Calculated properties

Formula	Space group	Method	Result
Sb2Te3	R3m	HSE06 with spin-orbit coupling	Rashba parameter at the valence band maximum (HSE06) 1.68 eV Å; HSE06 overall share of conduction-band-edge spins along a single axis 50 %; offset of the smallest direct gap above the band gap from the HSE06 hybrid functional with spin-orbit interaction 0.00 eV; overall weight of one spin axis in the VB-edge spin texture with the HSE06 hybrid functional 50 %; valley splitting at the valence band maximum (HSE06) 0.000 meV
bromine trifluoride	Cmc2$_{1}$, #36	HSE06 with spin-orbit coupling	Rashba parameter at the valence band maximum (HSE06) 0.07 eV Å; HSE06 overall share of conduction-band-edge spins along a single axis 87 %; offset of the smallest direct gap above the band gap from the HSE06 hybrid functional with spin-orbit interaction 0.25 eV; overall weight of one spin axis in the VB-edge spin texture with the HSE06 hybrid functional 100 %; valley splitting at the valence band maximum (HSE06) 0.000 meV
AlHTe2	Pm	HSE06 with spin-orbit coupling	Rashba parameter at the valence band maximum (HSE06) 0.42 eV Å; HSE06 overall share of conduction-band-edge spins along a single axis 100 %; offset of the smallest direct gap above the band gap from the HSE06 hybrid functional with spin-orbit interaction 0.05 eV; overall weight of one spin axis in the VB-edge spin texture with the HSE06 hybrid functional 74 %; valley splitting at the valence band maximum (HSE06) 0.000 meV
TlGeI$_{2}$Cl	Pm, #6	HSE06 with spin-orbit coupling	Rashba parameter at the valence band maximum (HSE06) 1.09 eV Å; HSE06 overall share of conduction-band-edge spins along a single axis 64 %; offset of the smallest direct gap above the band gap from the HSE06 hybrid functional with spin-orbit interaction 0.03 eV; overall weight of one spin axis in the VB-edge spin texture with the HSE06 hybrid functional 61 %; valley splitting at the valence band maximum (HSE06) 0.000 meV
K$_{3}$Pb$_{3}$BiO$_{6}$	R3, #146	HSE06 with spin-orbit coupling	Rashba parameter at the valence band maximum (HSE06) 0.17 eV Å; HSE06 overall share of conduction-band-edge spins along a single axis 44 %; offset of the smallest direct gap above the band gap from the HSE06 hybrid functional with spin-orbit interaction 0.01 eV; overall weight of one spin axis in the VB-edge spin texture with the HSE06 hybrid functional 63 %; valley splitting at the valence band maximum (HSE06) 0.000 meV
Ga(NH2)Te	Cmc21	HSE06 with spin-orbit coupling	Rashba parameter at the valence band maximum (HSE06) 0.85 eV Å; HSE06 overall share of conduction-band-edge spins along a single axis 87 %; offset of the smallest direct gap above the band gap from the HSE06 hybrid functional with spin-orbit interaction 0.07 eV; overall weight of one spin axis in the VB-edge spin texture with the HSE06 hybrid functional 100 %; valley splitting at the valence band maximum (HSE06) 0.000 meV
TlGeI$_{2}$Br	Cm, #8	HSE06 with spin-orbit coupling	Rashba parameter at the valence band maximum (HSE06) 0.27 eV Å; HSE06 overall share of conduction-band-edge spins along a single axis 82 %; offset of the smallest direct gap above the band gap from the HSE06 hybrid functional with spin-orbit interaction 0.02 eV; overall weight of one spin axis in the VB-edge spin texture with the HSE06 hybrid functional 78 %; valley splitting at the valence band maximum (HSE06) 0.000 meV
BaSnSb2Te5	P3m1	HSE06 with spin-orbit coupling	Rashba parameter at the valence band maximum (HSE06) 2.43 eV Å; HSE06 overall share of conduction-band-edge spins along a single axis 50 %; offset of the smallest direct gap above the band gap from the HSE06 hybrid functional with spin-orbit interaction 0.00 eV; overall weight of one spin axis in the VB-edge spin texture with the HSE06 hybrid functional 50 %; valley splitting at the valence band maximum (HSE06) 0.000 meV
Hg$_{2}$GeTe$_{4}$	I-4, #82	HSE06 with spin-orbit coupling	Rashba parameter at the valence band maximum (HSE06) 0.46 eV Å; HSE06 overall share of conduction-band-edge spins along a single axis 50 %; offset of the smallest direct gap above the band gap from the HSE06 hybrid functional with spin-orbit interaction 0.00 eV; valley splitting at the valence band maximum (HSE06) 0.000 meV
CsGeI$_{2}$Br	Pc, #7	HSE06 with spin-orbit coupling	Rashba parameter at the valence band maximum (HSE06) 0.19 eV Å; HSE06 overall share of conduction-band-edge spins along a single axis 98 %; offset of the smallest direct gap above the band gap from the HSE06 hybrid functional with spin-orbit interaction 0.00 eV; overall weight of one spin axis in the VB-edge spin texture with the HSE06 hybrid functional 65 %; valley splitting at the valence band maximum (HSE06) 0.000 meV
Sr$_{3}$Pb$_{5}$TeBr$_{14}$	Cm, #8	HSE06 with spin-orbit coupling	Rashba parameter at the valence band maximum (HSE06) 1.04 eV Å; HSE06 overall share of conduction-band-edge spins along a single axis 64 %; offset of the smallest direct gap above the band gap from the HSE06 hybrid functional with spin-orbit interaction 0.04 eV; overall weight of one spin axis in the VB-edge spin texture with the HSE06 hybrid functional 94 %; valley splitting at the valence band maximum (HSE06) 0.000 meV